Calculated properties

monoclinic C$_4$Se$_6$ [No. 14]; LDA (remark: doubtful: it includes the strain energy of another functional's geometry); ΔH$_f$: 0.67 eV atom⁻¹
HfSnPtS6 [P-31m]; revPBE0; calculated bandgap energy: 2.98 eV